DFT results

5-layer stack of BN in Ab Ca Ac Ca Ab stacking, stacking written from the bottom layer up, anion sites capitalized by optB86b-vdW (remark: not checked against measurements; this method probably binds layers somewhat too strongly) => interlayer binding energy Eb per interface 25.47 meV/Å^2
a 5-layer stack of WS2 in AbA CaC BcB CbC BcB stacking, sites lettered from the bottom, anions in capitals by optB86b-vdW (remark: not checked against measurements; this method probably binds layers somewhat too strongly) => interlayer binding energy Eb per interface 25.25 meV/Å^2
bilayer of MoSiGeN4 (N-Ge-N-Mo-N-Si-N from the bottom) on MoSiGeN4 (N-Si-N-Mo-N-Ge-N from the bottom) sliding from AbBcBbA BcCaCcB to AbBcBbA CaAbAaC stacking, stacking written from the bottom layer up, anion sites capitalized by DFT (LDA) (remark: not checked against measurements; the LDA lacks long-range dispersion) => interlayer binding energy per unit area 9.43 meV/Å^2
5-layer stack of H-MoTe2 in AbA BcB AbA BcB AbA stacking, stacking written from the bottom layer up, anion sites capitalized by optB86b-vdW (remark: not checked against measurements; sensitive to the choice of valence shells) => interlayer binding energy Eb per interface 24.93 meV/Å^2
a parallel bilayer of SnS2 on GaS sliding from AbbA BcA to AbbA CaB stacking, sites lettered from the bottom, anions in capitals, strained to a common lattice by rev-vdW-DF2 (remark: not checked against measurements; this method probably binds layers somewhat too strongly) => interlayer binding energy (in AbbA BcA stacking) 16.24 meV/Å², energy barrier for interlayer sliding away from AbbA BcA stacking 15.69 meV per unit cell, sliding barrier per area (out of AbbA BcA stacking) 1.371 meV/Å², interlayer sliding barrier out of the AbbA CaB stacking 12.69 meV per unit cell
AbC AbC → AbC BcA sliding path of parallel bilayer MgCl2, stacking written from the bottom layer up, anion sites capitalized by rev-vdW-DF2 (remark: not checked against measurements; this method probably binds layers somewhat too strongly) => interlayer binding energy for AbC AbC stacking 12.11 meV/Å^2, ΔE_slide out of AbC AbC stacking 9.78 meV per unit cell, Eb per area for sliding from AbC AbC stacking order 0.855 meV/Å^2, sliding barrier relative to AbC BcA stacking 8.79 meV per unit cell
AbbA–BccB–CbbC-stacked 3L InSe, stacking written from the bottom layer up, anion sites capitalized by rev-vdW-DF2 (remark: not checked against measurements; sensitive to the choice of valence shells) => interlayer binding energy Eb per interface 15.69 meV/Å^2
bilayer of BiTeI (Te-Bi-I from the bottom) on BiTeI (I-Bi-Te from the bottom) sliding from AcB CaB to AcB AbC stacking, stacking written from the bottom layer up, anion sites capitalized by DFT (LDA) (remark: not checked against measurements; the LDA lacks long-range dispersion) => interlayer binding energy per unit area 14.22 meV/Å^2
parallel bilayer of GaSe-type AlSe on GaSe sliding from AbbA BccB to AbbA CaaC stacking, stacking listed bottom to top, anions in uppercase, layers strained to a common in-plane lattice constant by DFT (LDA) (remark: not checked against measurements; the LDA lacks long-range dispersion) => interlayer binding energy (in AbbA CaaC stacking) 8.57 meV/Å²
bilayer of GaSe-type GaInS2 (S-In-Ga-S from the bottom) on PtSe2 sliding from AbC AccA to AbC BaaB stacking, stacking listed bottom to top, anions in uppercase, layers strained to a common in-plane lattice constant by rev-vdW-DF2 (remark: not checked against measurements; sensitive to the choice of valence shells) => interlayer binding energy (in AbC AccA stacking) 17.86 meV/Å², sliding energy barrier per cell from AbC AccA stacking 19.23 meV per unit cell, area-normalised sliding barrier out of AbC AccA stacking 1.602 meV/Å^2, ΔEs per unit cell, starting from AbC BaaB stacking 18.07 meV per unit cell, max. interlayer shear stress leaving AbC AccA stacking 382 MPa
a bilayer of HfSSe (S-Hf-Se from the bottom) sliding from AbC AbC to AbC BcA stacking, sites lettered from the bottom, anions in capitals by DFT (LDA) (remark: not checked against measurements; the LDA lacks long-range dispersion) => interlayer binding energy for AbC AbC stacking 12.94 meV/Å^2
PtSSe on HfS2 with the Se plane at the interface (Se-Pt-S upward), sliding from AbC AcB to AbC BaC stacking, stacking listed bottom to top, anions in uppercase, layers strained to a common in-plane lattice constant by rev-vdW-DF2 (remark: not checked against measurements; sensitive to the choice of valence shells) => interlayer binding energy per area in AbC AcB stacking 18.83 meV/Å^2, energy barrier for layer sliding, leaving AbC AcB stacking 23.20 meV per unit cell, area-normalised sliding barrier from the AbC AcB stacking 2.041 meV/Å^2, energy barrier for layer sliding, leaving AbC BaC stacking 5.44 meV per unit cell, maximum interlayer shear stress for sliding out of AbC AcB stacking 403 MPa
a 5-layer stack of WSe2 in AbA BcB AbA BaB CbC stacking, sites lettered from the bottom, anions in capitals by optB86b-vdW (remark: not checked against measurements; sensitive to the choice of valence shells) => interlayer binding energy Eb per interface 24.98 meV/Å^2
WSSe bilayer undergoing AbA BcB → AbA CaC interlayer sliding, layers Se-W-S (lower) and S-W-Se (upper) counted from the bottom, with +4% biaxial strain applied, stacking notation starts at the bottom, capitals mark anions by rev-vdW-DF2 (remark: not checked against measurements; sensitive to the choice of valence shells) => interlayer binding energy per unit area 21.86 meV/Å^2, sliding barrier ΔE 19.01 meV per unit cell, energy barrier per unit area for interlayer sliding 1.941 meV/Å^2, theoretical shear strength for interlayer slip 506 MPa
bilayer of BiTeBr (Te-Bi-Br from the bottom) on BiTeBr (Br-Bi-Te from the bottom) sliding from AcB CbA to AcB AcB stacking, stacking written from the bottom layer up, anion sites capitalized by rev-vdW-DF2 (remark: not checked against measurements; sensitive to the choice of valence shells) => interlayer binding energy (in AcB AcB stacking) 17.53 meV/Å², sliding barrier (out of AcB AcB stacking) 36.76 meV per unit cell, sliding barrier per area (out of AcB AcB stacking) 2.318 meV/Å², sliding barrier (out of AcB CbA stacking) 14.34 meV per unit cell, peak interlayer shear stress (out of AcB AcB stacking) 454 MPa
a 6-layer stack of MoS2 in AbA CaC AbA CaC AbA BcB stacking, sites lettered from the bottom, anions in capitals by DFT (LDA) (remark: not checked against measurements; the LDA lacks long-range dispersion) => interlayer binding energy Eb per interface 12.55 meV/Å^2